We ran HSE06 with r2SCAN's spin-orbit shift on monolayer ZrS2 stacked on monolayer PtSeS and found that its calculated bandgap of the bottom layer is 2.11 eV and its calculated bandgap of the top layer is 1.98 eV.